Simulation summary

Task: estimate the DFT-HSE06 result for orthorhombic MgZrN2 [Pnma, #62].
Answer: calculated least direct gap 2.49 eV and calculated band gap with spin-orbit coupling 2.42 eV

Task: estimate the DFT-HSE06 result for rhombohedral YAlCO [R-3m, #166].
Answer: calculated least direct gap 1.96 eV and calculated band gap with spin-orbit coupling 1.26 eV